Simulation summary

Q: What does DFT-r2SCAN give for Sc2GeO5 (C2/c, monoclinic)?
A: The formation energy is -3.12 eV/atom.

Q: What does r2SCAN+rVV10 with HSE06 band edges give for F at the Te position in Cd3BeTe4 (I-42m, tetragonal) (in the growth that favours it most)?
A: The E_f(q = +1, EF = E_VBM) is 1.29 eV, the E_f(q = 0, EF = E_VBM) is 2.70 eV, the E_f(q = -1, EF = E_VBM) is 3.24 eV, the E_f(q = -2, EF = E_VBM) is 5.54 eV and the E_f(q = -3, EF = E_VBM) is 8.13 eV.